{"formula": "vacuum-separated HfO2 (111) slab containing 3 cation planes and constructed from the non-centrosymmetric orthorhombic structure (space group Pca2_1)", "case": "[001] polar axis, fluorine replacing oxygen 2 for 1, 4 O replaced per 45 Å² on each face, face polarity from the unrelaxed cut", "xc": "r²SCAN+rVV10", "remark": "not checked against measurements; the film left that phase as it relaxed, and what it became depends on the search", "mean cation q_Bader (cation layer 1 from the +P face) [e]": 2.72, "mean cation q_Bader (cation layer 2 from the +P face) [e]": 2.66, "mean cation q_Bader (cation layer 3 from the +P face) [e]": 2.74}
{"formula": "vacuum-separated ZrO2 (010) slab containing 6 cation planes and constructed from the non-centrosymmetric orthorhombic structure (space group Pca2_1)", "case": "polar axis along c, each face with 2 extra O in peroxide form per 27 Å² surface cell", "xc": "r²SCAN+rVV10", "remark": "not checked against measurements", "average Bader charge on the cations of cation plane 1, counting inwards from the surface (mean of the two sides) [e]": 2.60, "average Bader charge on the cations of cation plane 2, counting inwards from the surface (mean of the two sides) [e]": 2.68, "average Bader charge on the cations of cation plane 3, counting inwards from the surface (mean of the two sides) [e]": 2.68}
{"formula": "a free-standing (100) film of 6 cation layers cut from polar orthorhombic (Pca21) Hf0.5Zr0.5O2", "case": "polar axis c, Hf and Zr in alternate planes, with 1 NH3 taken up on each face per 26 Å² cell", "xc": "r²SCAN+rVV10", "remark": "not checked against measurements", "mean cation q_Bader (cation layer 1 from the +P face) [e]": 2.61, "mean cation q_Bader (cation layer 2 from the +P face) [e]": 2.67, "mean cation q_Bader (cation layer 3 from the +P face) [e]": 2.67, "mean cation q_Bader (cation layer 4 from the +P face) [e]": 2.67, "mean cation q_Bader (cation layer 5 from the +P face) [e]": 2.66, "mean cation q_Bader (cation layer 6 from the +P face) [e]": 2.62}
{"formula": "free-standing α-Ga2O3 in the corundum structure (R-3c, (11-20) slab, thickness = 6 cation layers)", "case": "H2O adsorbed on both surfaces at 4 per 39 Å² each, indexed to lattice parameters 5.0, 5.0 and 13.4 Å", "xc": "r²SCAN+rVV10", "remark": "not checked against measurements; some molecules are loosely bound and turn easily; sensitive to the arrangement of H", "mean Bader charge of the cations in cation layer 1 from the higher-vacuum-level face [e]": 1.99, "mean Bader charge of the cations in cation layer 2 from the higher-vacuum-level face [e]": 1.98, "mean Bader charge of the cations in cation layer 3 from the higher-vacuum-level face [e]": 1.98, "mean Bader charge of the cations in cation layer 4 from the higher-vacuum-level face [e]": 1.98, "mean Bader charge of the cations in cation layer 5 from the higher-vacuum-level face [e]": 1.98, "mean Bader charge of the cations in cation layer 6 from the higher-vacuum-level face [e]": 1.99}
{"formula": "anatase TiO2 (001) (bulk I41/amd, free-standing slab, 2 cation layers)", "case": "clean slab", "xc": "r²SCAN+rVV10", "remark": "not checked against measurements", "average Bader charge on the cations of cation plane 1, counting inwards from the surface (mean of the two sides) [e]": 2.26}